Simulation summary

We ran r2SCAN on Ag and Cr on each other's sites in Ag2Cr2O7 in P-1 (charge: 0) and found that its total energy change on exchanging the positions of two nearby atoms is 3.89 eV. When neptunium (Np) in Pnma is calculated with r2SCAN, the density of states at the Fermi level with spin-orbit coupling is 2.15 per eV per atom.